{"compound": "BiLu2Sc2SiTe2", "space_group": "R-3m", "method": "r²SCAN", "modulus of elasticity in shear [GPa]": 41, "modulus of elasticity in tension [GPa]": 102}
{"compound": "hafnium(III) nitride", "space_group": "P6_3/mmc", "method": "GGA-PBEsol", "modulus of elasticity in shear [GPa]": 172, "modulus of elasticity in tension [GPa]": 428, "experimental value": "HfN (fcc, Fm-3m): Young's modulus 530 GPa; HfN (rock salt, Fm-3m): shear modulus 174 GPa"}
{"compound": "B8HgTi5", "space_group": "Pmmm", "method": "r²SCAN", "modulus of elasticity in shear [GPa]": 179, "modulus of elasticity in tension [GPa]": 418}
{"compound": "RuTc3Y2", "space_group": "P6_3/mmc", "method": "r²SCAN", "modulus of elasticity in shear [GPa]": 37, "modulus of elasticity in tension [GPa]": 104}
{"compound": "Be2CuGaTe4", "space_group": "I-42m", "method": "r²SCAN", "modulus of elasticity in shear [GPa]": 34, "modulus of elasticity in tension [GPa]": 86}
{"compound": "O6Rh3Y", "space_group": "C2/m", "method": "r²SCAN", "modulus of elasticity in shear [GPa]": 70, "modulus of elasticity in tension [GPa]": 182}
{"compound": "BaWO4", "space_group": "P21/c", "method": "r2SCAN+U", "modulus of elasticity in shear [GPa]": 33, "modulus of elasticity in tension [GPa]": 84}
{"compound": "La3Mn4Sn4Sr", "space_group": "Pm", "method": "r²SCAN", "modulus of elasticity in shear [GPa]": 34, "modulus of elasticity in tension [GPa]": 86}
{"compound": "Tm5Lu3O12", "space_group": "R-3", "method": "r²SCAN", "modulus of elasticity in shear [GPa]": 75, "modulus of elasticity in tension [GPa]": 195}
{"compound": "Ga2N4SnZn", "space_group": "I-42m", "method": "r²SCAN", "modulus of elasticity in shear [GPa]": 88, "modulus of elasticity in tension [GPa]": 226}
{"compound": "spinel In2MnO4", "method": "r2SCAN+U", "modulus of elasticity in shear [GPa]": 55, "modulus of elasticity in tension [GPa]": 147}
{"compound": "In6HfS8", "space_group": "Fm-3m", "method": "r2SCAN+rVV10", "modulus of elasticity in shear [GPa]": 8, "modulus of elasticity in tension [GPa]": 23}